hydroxylated (101) surface of α-cristobalite SiO2, 4.9 OH nm⁻², all single silanols, reaction O-Co(C5H5)* + H2O + H2O → O-Co(OH)* + CpH + H2O (co-reactant's ligand exchange; following O-H* + CoCp2 → O-Co(C5H5)* + CpH; the grafted Co is bonded to one O and one OH of the surface), 1.63 nm² cell
functional: transition-state theory on rev-vdW-DF2//r2SCAN+rVV10
remark: r2SCAN+rVV10 missed its lab check on barriers; a spin crossing wasn't calculated; the products lie above the transition state; the reference surface isn't in its lowest form; the reference surface relaxed to a lower form
log10 of the rate coefficient in s⁻¹ for crossing the barrier out of the adsorbed state at 100 °C: 2.4
log10 of the rate coefficient in s⁻¹ for crossing the barrier out of the adsorbed state at 200 °C: 4.2
log10 of the rate coefficient in s⁻¹ for crossing the barrier out of the adsorbed state at 300 °C: 5.3
log10 of the rate coefficient in s⁻¹ for crossing the barrier out of the adsorbed state at 400 °C: 6.1

Cl-covered Si(001)-2×1 with rebonded SB steps, reaction SiH2(g) + Cl* → SiH2Cl* (insertion in a surface bond) at a surface Si atom that is rebonded to a step, 4.73 nm² cell
functional: transition-state theory on rev-vdW-DF2//r2SCAN+rVV10
remark: not checked against measurements; a higher saddle may lie on the way
log10 of the rate coefficient in s⁻¹ for crossing the barrier out of the adsorbed state at 400 °C: 5.3
log10 of the rate coefficient in s⁻¹ for crossing the barrier out of the adsorbed state at 600 °C: 7.1
log10 of the rate coefficient in s⁻¹ for crossing the barrier out of the adsorbed state at 800 °C: 8.3
log10 of the rate coefficient in s⁻¹ for crossing the barrier out of the adsorbed state at 1000 °C: 9.1

AlN(10-10) with adsorbed NH2 (one per top Al) and H (one per top N), reaction N-H* + AlMe2(OiPr) → N-AlMe(OiPr)* + CH4 (first ligand exchange), 0.93 nm² cell
functional: transition-state theory on rev-vdW-DF2//r2SCAN+rVV10
remark: r2SCAN+rVV10 missed its lab check on barriers; a higher saddle may lie on the way; other bonds change too
log10 of the rate coefficient in s⁻¹ for crossing the barrier out of the adsorbed state at 100 °C: -1.3
log10 of the rate coefficient in s⁻¹ for crossing the barrier out of the adsorbed state at 200 °C: 1.5
log10 of the rate coefficient in s⁻¹ for crossing the barrier out of the adsorbed state at 300 °C: 3.4
log10 of the rate coefficient in s⁻¹ for crossing the barrier out of the adsorbed state at 400 °C: 4.7

otherwise H-passivated Si(001)-2×1 surface with rebonded SB steps, reaction Br* + H* → HBr(g) (recombinative desorption) at the two atoms of the upper terrace's last dimer (Ge-Br and Ge-H), 4.73 nm² cell
functional: transition-state theory on HSE06-D3(BJ)//r2SCAN+rVV10 with a CCSD(T) cluster correction
remark: r2SCAN+rVV10 missed its lab check on barriers; a lower path may exist; the products lie above the transition state; the saddle may be that of another motion
decadic logarithm of the kinetic constant for passing over the barrier, k in s⁻¹, at 400 °C: -0.8
decadic logarithm of the kinetic constant for passing over the barrier, k in s⁻¹, at 600 °C: 2.7
decadic logarithm of the kinetic constant for passing over the barrier, k in s⁻¹, at 800 °C: 4.9
decadic logarithm of the kinetic constant for passing over the barrier, k in s⁻¹, at 1000 °C: 6.4

a-InGaZnO4 with 6.9 OH/nm², reaction O-Si(OEt)3* + H2O → O-Si(OH)(OEt)2* + EtOH (co-reactant's ligand exchange; following O-H* + Si(OEt)4 → O-Si(OEt)3* + EtOH; the grafted Si is bonded to one O of the surface), 1.16 nm² cell
functional: transition-state theory on rev-vdW-DF2//r2SCAN+rVV10
remark: r2SCAN+rVV10 missed its lab check on barriers; one patch of a glass that a learned potential made; the barrier may be largely the molecule's release from another site
log10 of the rate coefficient in s⁻¹ for crossing the barrier out of the adsorbed state at 300 °C: 1.6
log10 of the rate coefficient in s⁻¹ for crossing the barrier out of the adsorbed state at 400 °C: 3.2

uncovered Si0.75Ge0.25(001) growth surface with 2×1 surface symmetry, reaction SiH2Cl2(g) → SiHCl2* + H* (dissociative adsorption) at the two atoms of one dimer (bare Si and bare Si), 2.41 nm² cell
functional: transition-state theory on r2SCAN+rVV10
remark: this method missed its lab check on barriers; one random arrangement of the alloy
log10 of the rate coefficient in s⁻¹ for crossing the barrier out of the adsorbed state at 800 °C: 10.6
log10 of the rate coefficient in s⁻¹ for crossing the barrier out of the adsorbed state at 1000 °C: 10.7

bare Co(0001), reaction Cl* + SiMe3* → SiMe3Cl (ligand's removal by a reducing agent's fragment; following SiMe3Cl → SiMe3* + Cl*; the grafted Si is bonded to three Co of the surface), 0.84 nm² cell
functional: transition-state theory on rev-vdW-DF2//r2SCAN+rVV10
remark: not checked against measurements; the products lie above the transition state
decadic logarithm of the kinetic constant for passing over the barrier, k in s⁻¹, at 100 °C: -6.9
decadic logarithm of the kinetic constant for passing over the barrier, k in s⁻¹, at 200 °C: -2.8
decadic logarithm of the kinetic constant for passing over the barrier, k in s⁻¹, at 300 °C: -0.1
decadic logarithm of the kinetic constant for passing over the barrier, k in s⁻¹, at 400 °C: 1.8

H-covered 4H-SiC(0001) with bilayer steps, apart from the reacting sites, reaction CH3* + H* → CH2* + H2(g) (elimination from an adsorbed fragment; the group's H leaves with the other site's H, and its C atom bonds to that site) at an atom of a step's edge and a top atom bonded to it (C-CH3 and Si-H), 2.62 nm² cell
functional: transition-state theory on ωB97M-V//r2SCAN+rVV10
remark: not checked against measurements
decadic logarithm of the kinetic constant for passing over the barrier, k in s⁻¹, at 1100 °C: -0.2
decadic logarithm of the kinetic constant for passing over the barrier, k in s⁻¹, at 1350 °C: 1.9
decadic logarithm of the kinetic constant for passing over the barrier, k in s⁻¹, at 1600 °C: 3.4

otherwise clean Si(001)-2x1, the first atom's dimer partner being one Sb atom, reaction Cl* + H* → HCl(g) (recombinative desorption) at neighbouring atoms of two dimers in one row (Si-Cl and Si-H), 2.36 nm² cell
functional: transition-state theory on r2SCAN+rVV10
remark: this method missed its lab check on barriers; the products lie above the transition state; the saddle may be that of another motion
decadic logarithm of the kinetic constant for passing over the barrier, k in s⁻¹, at 400 °C: -6.6
decadic logarithm of the kinetic constant for passing over the barrier, k in s⁻¹, at 600 °C: -1.9
decadic logarithm of the kinetic constant for passing over the barrier, k in s⁻¹, at 800 °C: 1.1
decadic logarithm of the kinetic constant for passing over the barrier, k in s⁻¹, at 1000 °C: 3.1

otherwise clean Si(001)-(2×1) with one subsurface P atom directly below the reaction site, reaction GeH3* → GeH2* + H* (decomposition of an adsorbed fragment; the group's H moves to a surface Si atom that is three or more bonds from its site, and its Ge atom bonds to a surface Si atom that is two bonds from its site) at the two atoms of one dimer (Si-GeH3 and Si-H), 2.36 nm² cell
functional: transition-state theory on HSE06-D3(BJ)//r2SCAN+rVV10
remark: r2SCAN+rVV10 missed its lab check on barriers; a bare dimer is flat rather than buckled in some state; its electronic state is in doubt
decadic logarithm of the kinetic constant for passing over the barrier, k in s⁻¹, at 400 °C: 7.5
decadic logarithm of the kinetic constant for passing over the barrier, k in s⁻¹, at 600 °C: 8.7
decadic logarithm of the kinetic constant for passing over the barrier, k in s⁻¹, at 800 °C: 9.5
decadic logarithm of the kinetic constant for passing over the barrier, k in s⁻¹, at 1000 °C: 10.0

aminated monoclinic-phase HfO2(001) whose surface holds 3.8 bridging NH2 and 3.8 bridging OH per nm², etch step *Hf + *NH2 + HCl(g) + H2O(g) → *Hf-Cl + H2O(g) + NH3(g) (HCl turning NH2 into NH3, with H2O as the proton's relay), 1.06 nm² cell
functional: transition-state theory on ωB97M-V//r2SCAN+rVV10
remark: not checked against measurements; a barrierless path may exist; a lower path may exist; the barrier may be largely the molecule's release from another site; the products lie above the transition state; the surface is metastable, as it has a lower form
log10 of the unimolecular rate constant in s⁻¹ at 25 °C, adsorbed state to transition state: 3.5
log10 of the unimolecular rate constant in s⁻¹ at 250 °C, adsorbed state to transition state: 7.3
log10 of the unimolecular rate constant in s⁻¹ at 600 °C, adsorbed state to transition state: 9.3

H-covered GaN(0001), with one Si atom in the nearest like top site that isn't bonded to the site, reaction H* + H* → H2(g) (recombinative desorption) at two neighbouring top atoms (Ga-H and Ga-H), H on three top atoms in four, 1.05 nm² cell
functional: transition-state theory on r2SCAN+rVV10
remark: this method missed its lab check on barriers; the products lie above the transition state
decadic logarithm of the kinetic constant for passing over the barrier, k in s⁻¹, at 700 °C: 2.7
decadic logarithm of the kinetic constant for passing over the barrier, k in s⁻¹, at 900 °C: 4.6
decadic logarithm of the kinetic constant for passing over the barrier, k in s⁻¹, at 1100 °C: 5.9

β-ZrF4 (100) facet, ligand transfer F* + AlCl(CH3)2 → Cl* + AlF(CH3)2, which hands Cl to a top Zr atom (originally bonded to 6 F; already with 1 Cl in place of as many F), 1.54 nm² cell
functional: transition-state theory on r2SCAN+rVV10
remark: this method missed its lab check on barriers; a higher saddle may lie on the way; a lower path may exist; the products lie above the transition state
log10 of the unimolecular rate constant in s⁻¹ at 150 °C, adsorbed state to transition state: 5.0
log10 of the unimolecular rate constant in s⁻¹ at 250 °C, adsorbed state to transition state: 6.4
log10 of the unimolecular rate constant in s⁻¹ at 350 °C, adsorbed state to transition state: 7.3

clean α-Al2O3(0001), ligand transfer O* + SiF4 → O-SiF3* + F*, which hands F to a top Al atom (originally bonded to 3 O), 1.37 nm² cell
functional: transition-state theory on ωB97M-V//r2SCAN+rVV10
remark: not checked against measurements; the saddle may be that of another motion
log10 of the unimolecular rate constant in s⁻¹ at 150 °C, adsorbed state to transition state: 7.9
log10 of the unimolecular rate constant in s⁻¹ at 250 °C, adsorbed state to transition state: 8.9
log10 of the unimolecular rate constant in s⁻¹ at 350 °C, adsorbed state to transition state: 9.5

otherwise clean Ge(001)-2x1, the first atom's dimer partner being one B atom, reaction Cl* + H* → HCl(g) (recombinative desorption) at neighbouring atoms of two dimers in one row (Ge-Cl and Ge-H), 2.56 nm² cell
functional: transition-state theory on r2SCAN+rVV10
remark: this method missed its lab check on barriers; the products lie above the transition state
decadic logarithm of the kinetic constant for passing over the barrier, k in s⁻¹, at 300 °C: -0.9
decadic logarithm of the kinetic constant for passing over the barrier, k in s⁻¹, at 400 °C: 1.2
decadic logarithm of the kinetic constant for passing over the barrier, k in s⁻¹, at 500 °C: 2.8

β-Si3N4(10-10) surface with 4.5 NH2 groups and 4.5 NH groups per nm², etch step (*N)3Si(NH2) + HF(g) + NH3(g) → (*N)3SiF + NH3(g) + NH3(g) (HF replacing NH2, with NH3 as the proton's relay), 1.32 nm² cell
functional: transition-state theory on rev-vdW-DF2//r2SCAN+rVV10
remark: r2SCAN+rVV10 missed its lab check on barriers
log10 of the rate constant of crossing the barrier in s⁻¹ (from an intermediate, 25 °C): 0.0
log10 of the rate constant of crossing the barrier in s⁻¹ (from an intermediate, 250 °C): 6.1
log10 of the rate constant of crossing the barrier in s⁻¹ (from an intermediate, 600 °C): 9.4

otherwise H-covered germanium(001)-2×1, strained by −1.5% in-plane, reaction Cl* + H* → HCl(g) (recombinative desorption) at the two atoms of one dimer (Ge-Cl and Ge-H), 2.48 nm² cell
functional: transition-state theory on HSE06-D3(BJ)//r2SCAN+rVV10 with a ωB97M-V cluster correction
remark: r2SCAN+rVV10 missed its lab check on barriers; the products lie above the transition state
decadic logarithm of the kinetic constant for passing over the barrier, k in s⁻¹, at 300 °C: -3.5
decadic logarithm of the kinetic constant for passing over the barrier, k in s⁻¹, at 400 °C: -1.0
decadic logarithm of the kinetic constant for passing over the barrier, k in s⁻¹, at 500 °C: 0.9

Re(0001) at a terrace loading of 1.0 O/nm², etch step *ReO2 + *O → ReO3(g) (the Re is an adatom, and takes O from the terrace), 1.05 nm² cell
functional: transition-state theory on RPBE//r2SCAN+rVV10
remark: not checked against measurements; a higher saddle may lie on the way; the products lie above the transition state
decimal logarithm of the rate constant for surmounting the barrier (s⁻¹) at T = 25 °C: -7.3
decimal logarithm of the rate constant for surmounting the barrier (s⁻¹) at T = 250 °C: 1.4
decimal logarithm of the rate constant for surmounting the barrier (s⁻¹) at T = 600 °C: 6.1

otherwise adsorbate-free Al0.25Ga0.75N(10-10) surface, reaction Mg(C5H5)2(g) + NH2* → NH(MgC5H5)* + C5H6(g) (exchange with a surface group; the two bonds swap partners) at a surface Ga atom, a neighbouring N bears H, 1.29 nm² cell
functional: transition-state theory on r2SCAN+rVV10
remark: not checked against measurements; a higher saddle may lie on the way; crowded by its periodic images; one random arrangement of the alloy; the saddle covers only a later part of the step
log10 of the rate constant in s⁻¹ from the start of the path at 700 °C: 4.9
log10 of the rate constant in s⁻¹ from the start of the path at 900 °C: 6.3
log10 of the rate constant in s⁻¹ from the start of the path at 1100 °C: 7.3

H/GaN(000-1), reaction Mg(C5H5)2(g) + H* → MgC5H5* + C5H6(g) (exchange with a surface group; the molecule's C atom bonds to the surface group's H atom, and the rest of the molecule stays on the surface) at a surface N atom, H on three top atoms in four, 1.05 nm² cell
functional: transition-state theory on r2SCAN+rVV10
remark: not checked against measurements; a lower path may exist
log10 of the rate constant in s⁻¹ from an intermediate at 700 °C: 5.3
log10 of the rate constant in s⁻¹ from an intermediate at 900 °C: 6.5
log10 of the rate constant in s⁻¹ from an intermediate at 1100 °C: 7.4

clean Si(001)-2×1, strained by +1.5% in its plane, reaction In (second layer) + Si (top layer) → In (top layer) + Si (second layer) (direct exchange between the top two layers; the two bonded atoms swap places directly, with no adatom or vacancy to help), 2.44 nm² cell
functional: transition-state theory on r2SCAN+rVV10
remark: not checked against measurements
decadic logarithm of the kinetic constant for passing over the barrier, k in s⁻¹, at 400 °C: 4.2
decadic logarithm of the kinetic constant for passing over the barrier, k in s⁻¹, at 600 °C: 6.3
decadic logarithm of the kinetic constant for passing over the barrier, k in s⁻¹, at 800 °C: 7.6
decadic logarithm of the kinetic constant for passing over the barrier, k in s⁻¹, at 1000 °C: 8.5

bare anatase TiO2(101), ligand transfer O* + Hacac → O-H* + acac*, which hands acac to a top Ti atom (originally bonded to 5 O), 1.55 nm² cell
functional: transition-state theory on ωB97M-V//r2SCAN+rVV10
remark: not checked against measurements; a lower path may exist
log10 of the unimolecular rate constant in s⁻¹ at 150 °C, adsorbed state to transition state: 8.1
log10 of the unimolecular rate constant in s⁻¹ at 250 °C, adsorbed state to transition state: 9.1
log10 of the unimolecular rate constant in s⁻¹ at 350 °C, adsorbed state to transition state: 9.7